DFT results

1. Ta₂Zr₃HfN₆ (C2): r²SCAN density ρ 10.85 g/cc, average nearest-neighbour interatomic distance 2.222 Å, unit-cell edge length a 5.521 Å, b lattice parameter 9.564 Å, c 5.518 Å, conventional-cell β 109.3 degrees